r2SCAN run on CuBiO3 (Pnma, no. 62), neutral copper-site vacancy (VCu), μ_Cu at the Cu-rich limit finished: defect formation energy = 3.69 eV
r2SCAN run on MgCa2O3 (P-3m1, no. 164), neutral oxygen-site vacancy (VO), Wyckoff position 2d (1/3, 2/3, 0.85), O-rich conditions finished: defect formation energy = 7.13 eV